Calculations on InAl3P2Sb2 (Cmm2) with LDA (remark: doubtful: it includes the strain energy of another functional's geometry) yield a formation energy of -0.24 eV per atom. Calculations on β-yttrium pyrosilicate (+1% biaxial strain in the (001) plane) with optB88-vdW yield a calculated energy band gap of 4.74 eV. Calculations on tetragonal SrAuIn2Ge (I4mm, tetragonal) (-0.5% uniaxial strain along [110]) with r2SCAN yield a density of states within about 0.2 eV of the Fermi energy of 0.230 states/eV per atom, an E_strained − E_unstrained of 0.158 meV/atom and a stress along the uniaxial loading direction (positive for tension) of -0.401 GPa. With MGGAC, we obtain for B27 titanium monosilicide a density of states within about 0.2 eV of the Fermi energy of 0.260 states/eV per atom. Calculations on orthorhombic MgCd2Zn2S5 (Imm2, orthorhombic) (-0.5% biaxial strain in the (001) plane) with r2SCAN yield a lowest optical phonon frequency at Γ (imaginary shown as negative) of 42.51 cm^-1. Calculations on In2Ga2PAs3 (P3m1) (at 6 GPa) with r2SCAN yield an average volume per atom of 23.1 Å3/atom. With PET-OMat-S (machine-learned potential), we obtain for tetragonal VCo3Al2 (P4/mmm, tetragonal) (+2.4% uniaxial strain along [001], other dimensions held) (remark: without LO-TO splitting) a highest Γ-point phonon frequency of 340 cm^-1. With HSE06, we obtain for orthorhombic AlScIn2N4 (Cmmm, orthorhombic) (remark: without LO-TO splitting) a highest Γ-point phonon frequency of 685 cm^-1. Calculations on orthorhombic YSeO (Cmce, orthorhombic) with HSE06 yield a formation energy of -2.70 eV per atom. With PET-OMAD-S (machine-learned potential), we obtain for trigonal Cd2Zn4SeTe5 (P3m1, trigonal) a bulk modulus K of 46 GPa. Calculations on rhombohedral SrCa3Ag6Ga2 (R3m, rhombohedral) with PET-OMat-S (machine-learned potential) yield an average volume per atom of 22.7 Å3/atom. With PBEsol, we obtain for L21 FeCo2In a density of states within about 0.2 eV of the Fermi energy of 0.348 states/eV per atom, an average vF of 5.476 10⁵ m/s, a spin polarization ratio near the Fermi energy of 22.60 % and a maximum local spin moment of 2.839 Bohr magnetons.